[PBEsol on HSE06 geometries] IGZO (InGaZnO4) in P2/m, Mg_{Zn}–O_{i} complex, Ga and Zn ordered in rows, charge +1, spin 1/2, about Cs symmetry, nucleus: Ga with 5 O at 1.87 to 2.14 Å, 4.49 Å from the atom with the most spin, mean of 2 alike: ⁶⁹Ga nuclear quadrupole coupling eQV_zz/h = -8.97 MHz, spin-up minus spin-down electron count in the atom's Voronoi cell = 0.001 electrons
[DD-PBE0 on HSE06 geometries] β-gallium(III) oxide in C2/m, point defect Cr_{Ga}, charge 0, spin 3/2, on the Ga site with 6 O at a mean 2.00 Å, about Cs symmetry, nucleus: Ga with 6 O at 1.94 to 2.08 Å, 3.08 Å from the atom with the most spin, mean of 2 alike: ⁶⁹Ga nuclear quadrupole coupling eQV_zz/h = 10.8 MHz, spin-up minus spin-down electron count in the atom's Voronoi cell = 0.003 electrons
[r2SCAN on HSE06 geometries] wurtzite GaN in P63mc, interstitial H next to interstitial N, charge +1, spin 1/2, about C1 symmetry, nucleus: Ga with 4 N at 1.89 to 1.99 Å, 2.73 Å from the atom with the most spin: ⁶⁹Ga nuclear quadrupole coupling eQV_zz/h = 48.5 MHz, spin-up minus spin-down electron count in the atom's Voronoi cell = 0.021 electrons